First-principles data

Calculations on rhombohedral NbSeS (R3m, No. 160) (spin polarisation off) with DFT-PBE yield a density of 4.91 g/cm³, a cohesive energy of 5.19 eV/atom and a states at Fermi level of 1.00 per eV per atom. With DFT-r2SCAN, we obtain for orthorhombic BaI₂·H₂O (Pnma, No. 62) a density of 4.47 g/cm³, an energy above competing phases of -16 meV/atom and a cohesive energy of 3.62 eV/atom. With DFT-r2SCAN, we obtain for cubic Ga₇Pt₃ (Im-3m, No. 229) a density of 10.47 g/cm³, an energy above competing phases of 9 meV/atom, a cohesive energy of 4.25 eV/atom and a states at Fermi level of 0.23 per eV per atom. Calculations on monoclinic Na₄B₂O₅ (C2/c, No. 15) with DFT-r2SCAN yield a density of 2.63 g/cm³ and a cohesive energy of 5.01 eV/atom. With r²SCAN+rVV10, we obtain for double perovskite Cs2NaScCl6 (Fm-3m) a density of 3.23 g/cm³, an energy above competing phases of -29 meV/atom and a cohesive energy of 3.94 eV/atom. With DFT-r2SCAN, we obtain for rhombohedral WSc₆O₁₂ (R-3, No. 148) a density of 4.98 g/cm³, an energy above competing phases of -10 meV/atom and a cohesive energy of 7.05 eV/atom. Calculations on WC-type MoN with r²SCAN+rVV10 yield a density of 9.11 g/cm³, an energy above competing phases of 129 meV/atom, a cohesive energy of 5.88 eV/atom and a states at Fermi level of 0.52 per eV per atom. Experimentally, MoN (hexagonal) has a density of 9.2 g/cm³ (298 K). With DFT-r2SCAN, we obtain for tetragonal TiBaRa₂O₅ (P4/mmm, No. 123) a density of 7.56 g/cm³, an energy above competing phases of 47 meV/atom and a cohesive energy of 5.70 eV/atom. With r²SCAN+rVV10, we obtain for monoclinic OsPBr (P2₁/c, No. 14) a density of 8.59 g/cm³, an energy above competing phases of 245 meV/atom and a cohesive energy of 4.69 eV/atom. With DFT-r2SCAN, we obtain for hexagonal GaCoZr (P-62m, No. 189) a density of 7.86 g/cm³, an energy above competing phases of 5 meV/atom, a cohesive energy of 4.94 eV/atom and a states at Fermi level of 0.60 per eV per atom. Calculations on Ca4Al6O13 (I-43m) with DFT-r2SCAN yield a density of 2.59 g/cm³, an energy above competing phases of 38 meV/atom and a cohesive energy of 6.19 eV/atom. As measured, it has a density of 2.5 g/cm³ (sodalite type, single crystal, directly measured density). With r²SCAN+rVV10, we obtain for tetragonal ZnCdS₂ (I-42d, No. 122) a density of 4.57 g/cm³, an energy above competing phases of 7 meV/atom and a cohesive energy of 3.16 eV/atom. Calculations on Ra2RuH6 (P-3m1) with r²SCAN+rVV10 yield a density of 7.24 g/cm³, an energy above competing phases of 77 meV/atom and a cohesive energy of 3.20 eV/atom. Calculations on orthorhombic GeAsSe (Pnna, No. 52) with r²SCAN+D4 yield a density of 4.83 g/cm³ and an energy above competing phases of -23 meV/atom. Experimentally, it has a density of 5.03 g/cm³ (X-ray density, X-ray diffraction). Calculations on orthorhombic Os₂RuSc₃P₃ (Amm2, No. 38) with DFT-r2SCAN yield a density of 8.76 g/cm³, an energy above competing phases of 25 meV/atom, a cohesive energy of 6.13 eV/atom and a states at Fermi level of 0.31 per eV per atom. Calculations on SmCo2Si2 (I4/mmm) with DFT-r2SCAN yield a density of 7.23 g/cm³, an energy above competing phases of -88 meV/atom and a states at Fermi level of 0.46 per eV per atom. With DFT-r2SCAN, we obtain for tetragonal PbSrO₂F₂ (P-4m2, No. 115) a density of 6.89 g/cm³ and a cohesive energy of 4.42 eV/atom. Calculations on tetragonal GaInHgS₄ (I-4, No. 82) with r²SCAN+rVV10 yield a density of 5.02 g/cm³, an energy above competing phases of 29 meV/atom and a cohesive energy of 3.31 eV/atom. With DFT-PBE, we obtain for Ir2ZnB2 (I4/mmm) a density of 13.82 g/cm³, an energy above competing phases of -67 meV/atom, a cohesive energy of 5.96 eV/atom and a states at Fermi level of 0.15 per eV per atom. With DFT-r2SCAN, we obtain for trigonal IrOsRuP₂ (P3m1, No. 156) a density of 12.96 g/cm³, a cohesive energy of 6.08 eV/atom and a states at Fermi level of 0.237 per eV per atom. With r²SCAN+rVV10, we obtain for rhombohedral Ti₄ZrSr₅O₁₅ (R-3m, No. 166) a density of 5.20 g/cm³, an energy above competing phases of 16 meV/atom and a cohesive energy of 6.66 eV/atom. Calculations on orthorhombic ThSb₂Te (Cmcm, No. 63) with r²SCAN+rVV10 yield a density of 8.13 g/cm³, an energy above competing phases of 58 meV/atom, a cohesive energy of 4.48 eV/atom and a states at Fermi level of 0.17 per eV per atom. With DFT-r2SCAN, we obtain for Os4B5 (P-6m2) a density of 15.22 g/cm³, an energy above competing phases of -5 meV/atom, a cohesive energy of 7.32 eV/atom and a states at Fermi level of 0.18 per eV per atom. Calculations on tetragonal AlAsO₄ (I4₁md, No. 109) with DFT-r2SCAN yield a density of 5.12 g/cm³ and a cohesive energy of 5.12 eV/atom. Experimentally, AlAsO4 (trigonal, P3121) has a density of 3.36 g/cm³ (293 K, X-ray density).